Calculated properties

Q: What does ωB97M-V/C-PCM//B3LYP-D4 give for the aqueous cleavage of the Zr-O bond of Zr(OH)2F-OZr(OH)3 (a cluster model of ZrO2) by HCl (3 further explicit waters, etchant at 1 mol/L, its parts already together, a path on which the metal first binds the new group) (remark: this method missed its lab check; the change with temperature is unreliable; the metal has fewer neighbors than in many solids, so may react far more easily than its film; the metal may hold too few waters; ωB97M-V's barriers on metals are below measured ones; forms with a further bridge, which can be much lower, were left out)?
A: The base-10 logarithm of the per-bond Eyring rate in s⁻¹ at 80 °C and a pre-associated etchant concentration of 1 mol L⁻¹ is 3.0.

Task: estimate the DLPNO-CCSD(T)/CBS//B3LYP-D4 plus ωB97M-V/SMD solvation result for the aqueous cleavage of the Si-O bond of Si(OH)3-OSiH3 (a cluster model of SiO2) by acid hydrolysis with H3O⁺ (2 further explicit waters, etchant at 1 mol/L, associative path) (remark: this method missed its lab check; the change with temperature is unreliable; probably too high, as the hydronium must stay beside the bond).
Answer: log10 of the per-bond transition state theory rate in s⁻¹ at 80 °C in 1 M etchant -1.3 and log10 of the per-bond transition state theory rate in s⁻¹ at 160 °C in 1 M etchant -0.3

Task: estimate the r2SCAN-D4/SMD//B3LYP-D4 result for water-induced Si-C bond scission in the Si(OH)₃-CH₂SiH₃ cluster model of SiC or SiCO in aqueous solution (3 further explicit waters, in pure water, associative path) (remark: this method missed its lab check; the change with temperature is unreliable).
Answer: log10 of the pseudo-first-order Eyring rate constant per bond in s⁻¹ at 80 °C in pure water -13.3 and log10 of the pseudo-first-order Eyring rate constant per bond in s⁻¹ at 160 °C in pure water -10.1

Task: estimate the DLPNO-CCSD(T)/CBS//B3LYP-D4 plus ωB97M-V/SMD solvation result for the Si–Cl bond-breaking reaction in water between HF and the SiH(SiH₃)₂–Cl cluster model of halogen-etched Si (3 further explicit waters, etchant at 1 mol/L, associative path) (remark: this method missed its lab check; the change with temperature is unreliable).
Answer: log10 of the per-bond transition state theory rate in s⁻¹ at 80 °C in 1 M etchant 5.0

Task: estimate the r2SCAN-D4/SMD//B3LYP-D4 result for the Si(OSiH₃)₂(OH)-NHSiH₃ + OH⁻ reaction in water (Si–N cleavage, silicon oxynitride cluster model) (3 further explicit waters, etchant at 1 mol/L, associative path) (remark: this method missed its lab check; the change with temperature is unreliable; ωB97M-V's Si-N barriers are far below those from measured etch rates).
Answer: log10 of the per-bond transition state theory rate in s⁻¹ at 80 °C in 1 M etchant 6.2

Q: What does ωB97M-V/C-PCM//B3LYP-D4 give for the Si–H bond-breaking reaction of Si(SiH₃)(SnH₃)(OH)–H, a cluster model for SiGeSn, with HF₂⁻(aq) (3 further explicit waters, etchant at 1 mol/L, direct path with no adduct) (remark: this method missed its lab check; the change with temperature is unreliable; a lower path may exist)?
A: The log10 of the per-bond transition state theory rate in s⁻¹ at 80 °C in 1 M etchant is -6.7.

Task: estimate the ωB97M-V/C-PCM//B3LYP-D4 result for the aqueous cleavage of the Si-N bond of Si(OH)3-NHBH2 (a cluster model of SiBN) by HF (3 further explicit waters, etchant at 1 mol/L, associative path) (remark: this method missed its lab check; the change with temperature is unreliable; ωB97M-V's Si-N barriers are far below those from measured etch rates).
Answer: log10 of the per-bond transition state theory rate in s⁻¹ at 80 °C in 1 M etchant -0.6

Q: What does LC-ωPBE-D3(BJ)/SMD//B3LYP-D4 give for the oxidation of the Ge–Si bond in the SiGe cluster model GeH(SiH₃)₂-SiH₃ by H₂O₂ in aqueous solution (3 further explicit waters, etchant at 1 mol/L, one-step oxidation) (remark: this method missed its lab check; the change with temperature is unreliable; ωB97M-V's barriers for Ge and SiGe are far above those from measured etch rates)?
A: The log10 of the per-bond transition state theory rate in s⁻¹ at 80 °C in 1 M etchant is -10.7.

Q: What does LC-ωPBE-D3(BJ)/SMD//B3LYP-D4 give for In-N bond breaking by F⁻(aq) in InN modeled as an In(OH)₂(H₂O)-NHIn(OH)₂(H₂O) cluster (3 further explicit waters, etchant at 1 mol/L, a path on which the metal first binds the new group) (remark: this method missed its lab check; the change with temperature is unreliable; the metal has fewer neighbors than in many solids, so may react far more easily than its film; the metal may hold too few waters; ωB97M-V's barriers on metals are below measured ones; forms with a further bridge, which can be much lower, were left out)?
A: The log10 of the per-bond transition state theory rate in s⁻¹ at 80 °C in 1 M etchant is 2.0.

Q: What does DLPNO-CCSD(T)/CBS//B3LYP-D4 plus ωB97M-V/SMD solvation give for the wet-chemical oxidation of the Si-H bond in a SiH₂(SiH₃)-H cluster representing silicon by aqueous HO₂⁻ (3 further explicit waters, etchant at 1 mol/L, multistep oxidation) (remark: this method missed its lab check; the change with temperature is unreliable)?
A: The log10 of the per-bond transition state theory rate in s⁻¹ at 80 °C in 1 M etchant is 1.1.

Q: What does ωB97M-V/C-PCM//B3LYP-D4 give for the H₂SO₄-assisted Si-O hydrolysis step in aqueous etching of SiO₂ (modeled by the Si(OSiH₃)F₂-OSiH₃ cluster) (3 further explicit waters, etchant at 1 mol/L, its parts already together, associative path) (remark: this method missed its lab check; the change with temperature is unreliable)?
A: The base-10 logarithm of the per-bond Eyring rate in s⁻¹ at 80 °C and a pre-associated etchant concentration of 1 mol L⁻¹ is 2.2 and the base-10 logarithm of the per-bond Eyring rate in s⁻¹ at 160 °C and a pre-associated etchant concentration of 1 mol L⁻¹ is 2.2.

Task: estimate the ωB97M-V/C-PCM//B3LYP-D4 result for the bond-cleaving attack of water, assisted by F⁻, on the Si–N bond of the Si3N4 cluster model Si(OH)₃-N(SiH₃)₂ in the aqueous phase (3 further explicit waters, etchant at 1 mol/L, direct path with no adduct) (remark: this method missed its lab check; the change with temperature is unreliable; ωB97M-V's Si-N barriers are far below those from measured etch rates).
Answer: log10 of the per-bond transition state theory rate in s⁻¹ at 80 °C in 1 M etchant -2.6

Task: estimate the PBE0-D3(BJ)/SMD//B3LYP-D4 result for the aqueous cleavage of the B-O bond of [B(OH)3-OSiH3]⁻ (a cluster model of borosilicate glass) by HF2⁻ (3 further explicit waters, etchant at 1 mol/L, dissociative path) (remark: this method missed its lab check; the change with temperature is unreliable; continuum solvation is poor at so high a charge).
Answer: log10 of the per-bond transition state theory rate in s⁻¹ at 80 °C in 1 M etchant 5.2

Task: estimate the ωB97M-V/C-PCM//B3LYP-D4 result for the aqueous cleavage of the Si-C bond of Si(CH3)2(OH)-CH3 (a cluster model of a low-k organosilicate) by water (3 further explicit waters, in pure water, dissociative path) (remark: this method missed its lab check; the change with temperature is unreliable).
Answer: log10 of the pseudo-first-order Eyring rate constant per bond in s⁻¹ at 80 °C in pure water -20.1 and log10 of the pseudo-first-order Eyring rate constant per bond in s⁻¹ at 160 °C in pure water -15.6

Q: What does LC-ωPBE-D3(BJ)/SMD//B3LYP-D4 give for the aqueous-phase H₂O₂/HCl oxidation of the Si–Si bond in a Si(OH)₃-SiH₃ cluster representing silicon (3 further explicit waters, etchant at 1 mol/L, its parts already together, multistep oxidation) (remark: this method missed its lab check; the change with temperature is unreliable)?
A: The base-10 logarithm of the per-bond Eyring rate in s⁻¹ at 80 °C and a pre-associated etchant concentration of 1 mol L⁻¹ is -4.6.

Q: What does LC-ωPBE-D3(BJ)/SMD//B3LYP-D4 give for the breaking of the Si-N bond of the SiN_x model cluster Si(NHSiH₃)₂(OH)-NHSiH₃ by the H₃PO₄/H₃O⁺ pair in water (3 further explicit waters, etchant at 1 mol/L, its parts already together, associative path) (remark: this method missed its lab check; the change with temperature is unreliable; ωB97M-V's Si-N barriers are far below those from measured etch rates)?
A: The base-10 logarithm of the per-bond Eyring rate in s⁻¹ at 80 °C and a pre-associated etchant concentration of 1 mol L⁻¹ is 6.8 and the base-10 logarithm of the per-bond Eyring rate in s⁻¹ at 160 °C and a pre-associated etchant concentration of 1 mol L⁻¹ is 6.0.

Task: estimate the PBE0-D3(BJ)/SMD//B3LYP-D4 result for the reaction in which solvent water hydrolyzes the Zr–N bond of a Zr(OH)₃-NHZr(OH)₃ cluster mimicking an oxidized zirconium nitride surface (3 further explicit waters, in pure water, hydrolysis) (remark: this method missed its lab check; the change with temperature is unreliable; rough, as its top isn't a saddle; the metal has fewer neighbors than in many solids, so may react far more easily than its film; the metal may hold too few waters; ωB97M-V's barriers on metals are below measured ones; forms with a further bridge, which can be much lower, were left out).
Answer: log10 of the pseudo-first-order Eyring rate constant per bond in s⁻¹ at 80 °C in pure water 7.3 and log10 of the pseudo-first-order Eyring rate constant per bond in s⁻¹ at 160 °C in pure water 8.6

Task: estimate the PBE0-D3(BJ)/SMD//B3LYP-D4 result for the aqueous oxidation of the Si-C bond of Si(OH)3-CH3 (a cluster model of a low-k organosilicate) by HO2⁻ (3 further explicit waters, etchant at 1 mol/L, multistep oxidation) (remark: this method missed its lab check; the change with temperature is unreliable).
Answer: log10 of the per-bond transition state theory rate in s⁻¹ at 80 °C in 1 M etchant -4.2

Task: estimate the PBE0-D3(BJ)/SMD//B3LYP-D4 result for the aqueous Si(OSiH₃)(OH)₂–F + H2O reaction (Si–F cleavage assisted by HF, cluster model of fluorinated SiO₂) (3 further explicit waters, etchant at 1 mol/L, associative path) (remark: this method missed its lab check; the change with temperature is unreliable).
Answer: log10 of the per-bond transition state theory rate in s⁻¹ at 80 °C in 1 M etchant -0.1

Q: What does PBE0-D3(BJ)/SMD//B3LYP-D4 give for Si nitride Si-N bond cleavage by OH⁻ (Si(NH₂)₂F-NHSiH₃ cluster, aqueous phase) (4 further explicit waters, etchant at 1 mol/L, associative path) (remark: this method missed its lab check; the change with temperature is unreliable; ωB97M-V's Si-N barriers are far below those from measured etch rates)?
A: The log10 of the per-bond transition state theory rate in s⁻¹ at 80 °C in 1 M etchant is 3.5.

Task: estimate the r2SCAN-D4/SMD//B3LYP-D4 result for the aqueous cleavage of the Ge-Si bond of Ge(OSiH3)(SiH3)2-SiH3 (a cluster model of SiGe under its native oxide) by HF2⁻ (3 further explicit waters, etchant at 1 mol/L, associative path) (remark: this method missed its lab check; the change with temperature is unreliable; ωB97M-V's barriers for Ge and SiGe are far above those from measured etch rates).
Answer: log10 of the per-bond transition state theory rate in s⁻¹ at 80 °C in 1 M etchant -9.6

Task: estimate the r2SCAN-D4/SMD//B3LYP-D4 result for the aqueous cleavage of the Si-Si bond of Si(OH)-Si across the dimer of a nine-atom cage cut from Si(100) and capped with H (a cluster model of silicon) by HF (3 further explicit waters, etchant at 1 mol/L, associative path) (remark: this method missed its lab check; the change with temperature is unreliable).
Answer: log10 of the per-bond transition state theory rate in s⁻¹ at 80 °C in 1 M etchant 2.7

Q: What does LC-ωPBE-D3(BJ)/SMD//B3LYP-D4 give for cleavage of the Si–O bond of Si(CH₃)(OH)₂–OSiH₃, a molecular model of a low-κ organosilicate dielectric, by a pair of HF molecules in water (3 further explicit waters, etchant at 1 mol/L, its parts already together, associative path) (remark: this method missed its lab check; the change with temperature is unreliable)?
A: The base-10 logarithm of the per-bond Eyring rate in s⁻¹ at 80 °C and a pre-associated etchant concentration of 1 mol L⁻¹ is 0.9.

Q: What does r2SCAN-D4/SMD//B3LYP-D4 give for aqueous H₂O₂ oxidation, with NH₃ participating, of the Si–Ge bond in a cluster mimicking SiGe (Si(GeH₃)(OH)₂-GeH₃) (3 further explicit waters, etchant at 1 mol/L, its parts already together, multistep oxidation) (remark: this method missed its lab check; the change with temperature is unreliable; ωB97M-V's barriers for Ge and SiGe are far above those from measured etch rates)?
A: The base-10 logarithm of the per-bond Eyring rate in s⁻¹ at 80 °C and a pre-associated etchant concentration of 1 mol L⁻¹ is 6.4.

Q: What does ωB97M-V/C-PCM//B3LYP-D4 give for the aqueous cleavage of the Si-O bond of SiF3-OSO2OH (a cluster model of SiO2 in sulfuric acid) by HF2⁻ (3 further explicit waters, etchant at 1 mol/L, associative path) (remark: this method missed its lab check; the change with temperature is unreliable)?
A: The log10 of the per-bond transition state theory rate in s⁻¹ at 80 °C in 1 M etchant is 9.8.

Q: What does LC-ωPBE-D3(BJ)/SMD//B3LYP-D4 give for the aqueous Zr(OH)₃-OZr(OH)₃ + H₂PO₄⁻ reaction (Zr–O cleavage, ZrO₂ cluster model) (3 further explicit waters, etchant at 1 mol/L, a path on which the metal first binds the new group) (remark: this method missed its lab check; the change with temperature is unreliable; the metal has fewer neighbors than in many solids, so may react far more easily than its film; the metal may hold too few waters; ωB97M-V's barriers on metals are below measured ones; forms with a further bridge, which can be much lower, were left out)?
A: The log10 of the per-bond transition state theory rate in s⁻¹ at 80 °C in 1 M etchant is 5.0 and the log10 of the per-bond transition state theory rate in s⁻¹ at 160 °C in 1 M etchant is 6.3.

Task: estimate the r2SCAN-D4/SMD//B3LYP-D4 result for the aqueous cleavage of the Ge-H bond of GeH(GeH3)2-H (a cluster model of germanium) by acid hydrolysis with H3O⁺ (3 further explicit waters, etchant at 1 mol/L, direct path with no adduct) (remark: this method missed its lab check; the change with temperature is unreliable; ωB97M-V's barriers for Ge and SiGe are far above those from measured etch rates).
Answer: log10 of the per-bond transition state theory rate in s⁻¹ at 80 °C in 1 M etchant -7.8 and log10 of the per-bond transition state theory rate in s⁻¹ at 160 °C in 1 M etchant -5.5

Task: estimate the r2SCAN-D4/SMD//B3LYP-D4 result for the aqueous cleavage of the Si-O bond of Si(CH3)(OH)2-OSi(OH)3 (a cluster model of a low-k organosilicate) by HF with H3O⁺ (3 further explicit waters, etchant at 1 mol/L, its parts already together, associative path) (remark: this method missed its lab check; the change with temperature is unreliable).
Answer: base-10 logarithm of the per-bond Eyring rate in s⁻¹ at 80 °C and a pre-associated etchant concentration of 1 mol L⁻¹ 3.4

Q: What does LC-ωPBE-D3(BJ)/SMD//B3LYP-D4 give for the oxidation of the Ga–As bond in the GaAs cluster model Ga(OH)₂(H₂O)-AsH₂ by H₂O₂ in aqueous solution (1 further explicit water, etchant at 1 mol/L, multistep oxidation) (remark: this method missed its lab check; the change with temperature is unreliable; B3LYP-D4 and ωB97M-V disagree, so the saddle may be misplaced; the metal has fewer neighbors than in many solids, so may react far more easily than its film; the metal may hold too few waters; ωB97M-V's barriers on metals are below measured ones)?
A: The log10 of the per-bond transition state theory rate in s⁻¹ at 80 °C in 1 M etchant is -8.4.

Task: estimate the r2SCAN-D4/SMD//B3LYP-D4 result for the aqueous oxidation of the Si-C bond of SiF3-CH3 (a cluster model of a low-k organosilicate) by H2O2 with F⁻ (3 further explicit waters, etchant at 1 mol/L, its parts already together, multistep oxidation) (remark: this method missed its lab check; the change with temperature is unreliable).
Answer: base-10 logarithm of the per-bond Eyring rate in s⁻¹ at 80 °C and a pre-associated etchant concentration of 1 mol L⁻¹ -0.4

Q: What does ωB97M-V/C-PCM//B3LYP-D4 give for Ge–O bond cleavage in Ge(OH)₃-OGe(OH)₃ (a cluster model of GeO₂) by HBr in aqueous solution (3 further explicit waters, etchant at 1 mol/L, its parts already together, associative path) (remark: this method missed its lab check; the change with temperature is unreliable)?
A: The base-10 logarithm of the per-bond Eyring rate in s⁻¹ at 80 °C and a pre-associated etchant concentration of 1 mol L⁻¹ is 5.9.

Q: What does ωB97M-V/C-PCM//B3LYP-D4 give for the H₃PO₄-assisted Si-O hydrolysis step in aqueous etching of SiO₂ (modeled by the Si(OSiH₃)₂F-OSiH₃ cluster) (3 further explicit waters, etchant at 1 mol/L, associative path) (remark: this method missed its lab check; the change with temperature is unreliable)?
A: The log10 of the per-bond transition state theory rate in s⁻¹ at 80 °C in 1 M etchant is -0.5 and the log10 of the per-bond transition state theory rate in s⁻¹ at 160 °C in 1 M etchant is -0.1.